gaseous Ta(tBu)Cl4⁻, doublet, anion of: (tert-butyl)tetrachlorotantalum by ωB97X-D3(BJ) => largest Cl-Ta-Cl angle 171 degrees
gaseous TaCl5(C2H4)⁻, doublet, anion of: pentachloro(ethylene)tantalum by ωB97X-D3(BJ) => largest Cl-Ta-Cl angle 174 degrees
gaseous TaCl4Br, name: bromotetrachlorotantalum by ωB97X-D3(BJ) => largest Cl-Ta-Cl angle 180 degrees